{"formula": "(0001) surface of α-quartz SiO2 bearing 9.7 geminal silanols per nm², with 0.7 HF per nm² added", "case": "recoil ejection of SiF(OH) from the surface, kick along the outward normal to the group SiF(OH) as a whole, which has 2 Si-O bonds to the surface and whose Si lies 3.17 Å below the highest atom, 1.44 nm² cell at 0 K", "xc": "r2SCAN meta-GGA", "mean length of its Si–O bonds with the surface prior to the kick [Å]": 1.60, "Si-O bond length within the group before the kick [Å]": 1.62, "Si-F bond length within the group before the kick [Å]": 1.59, "O-H bond length within the group before the kick [Å]": 0.98, "net Bader charge on the group before the kick [e]": 1.62, "QTAIM charge of the kicked Si atom prior to the kick [e]": 3.24}